C2MnO6 (space group R-3, rhombohedral), 2D slab, number of layers: 4 by LDA => ionization energy 7.74 eV
Ag2AsNaO4 (100) (space group I-42m, tetragonal), 12.3 Å thin film by HSE06 => ionization energy 6.71 eV